First-principles data

In2GaAlO6 in P-6m2; PBE; formation energy -1.94 eV per atom
InN$_6$Sc$_3$Y$_2$ in Cm; MACE-MPA-0+D3(BJ) (machine-learned potential); formation energy -1.63 eV per atom
H$_6$Sn$_2$Zn in I4/mmm; PET-MAD-S 1.6 (machine-learned potential); formation energy 0.51 eV per atom
Cs2In2Br3F3 in R3m; WC (remark: doubtful: it includes the strain energy of another functional's geometry); formation energy -1.98 eV per atom
Hf$_2$Mo$_2$Se$_5$Te$_3$ in P3m1; SevenNet-0 (machine-learned potential) (remark: doubtful: it includes the strain energy of another functional's geometry); formation energy -0.75 eV per atom
Al$_8$BaCa in C2/m; PET-OMAD-S (machine-learned potential) (remark: doubtful); formation energy -0.19 eV per atom
Al3B5As8 in Pm; revTPSS (remark: doubtful: it includes the strain energy of another functional's geometry); formation energy 0.13 eV per atom
Al$_{10}$Eu$_2$Os$_3$ in P4/mbm; PBE+U; formation energy -0.36 eV per atom
CMo$_2$NSi$_2$ in Cmmm; PBE (remark: doubtful: it includes the strain energy of another functional's geometry); formation energy 0.45 eV per atom
Mg$_2$SeTe in Pmn2$_1$; PBEsol+D3; formation energy -1.01 eV per atom
Au$_5$HI$_4$ in I4/mmm; PET-OMat-S (machine-learned potential) (remark: doubtful: it includes the strain energy of another functional's geometry); formation energy 0.00 eV per atom
S$_9$Ta$_2$Te$_2$ in Fdd2; MACE-MPA-0+D3(BJ) (machine-learned potential); formation energy -0.47 eV per atom
NbTe$_4$ in P4/mcc; PBE; formation energy -0.32 eV per atom
O$_3$PbSn in Amm2; r2SCAN (remark: doubtful: it includes the strain energy of another functional's geometry); formation energy -1.57 eV per atom
Ag3Zn3Pb2 in Pmm2; PBE; formation energy 0.07 eV per atom
HfSnGe2O8 in P2/m; PBE; formation energy -1.95 eV per atom
Si$_4$Ti$_3$V in Pmmm; TPSS; formation energy -0.53 eV per atom
Nb4AsP3 in C2; PBEsol; formation energy -1.02 eV per atom
rhombohedral Al4C3 in R-3m; PBE; formation energy -0.14 eV per atom [expt.: formation enthalpy -209 kJ/mol (298 K)]
Al$_3$Cu$_3$InO$_{12}$Sc$_2$ in Cm; r2SCAN; formation energy -2.46 eV per atom
GeMoSi in Fdd2; rSCAN (remark: doubtful: it includes the strain energy of another functional's geometry); formation energy -0.17 eV per atom
GeSi$_2$Sn in P3m1; r2SCAN; formation energy 0.14 eV per atom
FNTa in P3m1; PBE+D3(BJ); formation energy -1.36 eV per atom
spinel Y2CdSe4 in Fd-3m; PET-OMAD-S (machine-learned potential); formation energy -1.51 eV per atom
Cl$_3$CsPb in Pnma; PBE+D3; formation energy -1.72 eV per atom
CdPbSe$_2$ in P3m1; PET-OMat-S (machine-learned potential); formation energy -0.49 eV per atom
K$_2$N$_2$TeZn$_3$ in P6/mmm; MACE-MPA-0 (machine-learned potential); formation energy -0.20 eV per atom
O$_6$SiTe$_2$ in P2$_1$/c; SevenNet-l3i5 (machine-learned potential); formation energy -1.55 eV per atom
IrCuAl2 in P4/mmm; PET-OMat-S (machine-learned potential); formation energy -0.57 eV per atom
AuO$_6$ScTi$_2$ in I-42m; MACE-MPA-0 (machine-learned potential); formation energy -2.54 eV per atom
As$_2$In$_3$Sb in P3m1; LDA; formation energy -0.15 eV per atom
GePd$_2$Ru$_2$Si$_3$ in Pm; PBEsol; formation energy -0.58 eV per atom